Simulation summary

The H interstitial (Hᵢ) in β-N₄Si₃ (charge 0, spin 1/2, about C3h symmetry, nucleus: N with 3 Si at 1.74 Å, 2.8 Å from the atom with the most spin, mean of 6 alike) was studied in HSE06 (remark: this charge is never the stable one), where its principal ¹⁴N hyperfine value (smallest in size) equals -0.42 MHz, its principal ¹⁴N hyperfine value (middle in size) equals -0.47 MHz, its principal ¹⁴N hyperfine value (largest in size) equals 1.50 MHz and its core-polarization part of the isotropic ¹⁴N hyperfine coupling equals -0.47 MHz. A Cu-on-Ga substitution (Cu(Ga)) in wurtzite GaN [P6₃mc, hexagonal] (charge -1, spin 1/2, about Cs symmetry, nucleus: N with 3 Ga at 1.90 to 1.91 Å and 1 Cu at 2.05 Å, 2.05 Å from the atom with the most spin) was studied in HSE06, where its principal ¹⁴N hyperfine value (smallest in size) equals 0.67 MHz, its principal ¹⁴N hyperfine value (middle in size) equals 1.16 MHz, its principal ¹⁴N hyperfine value (largest in size) equals 5.70 MHz and its core-polarization part of the isotropic ¹⁴N hyperfine coupling equals -1.29 MHz.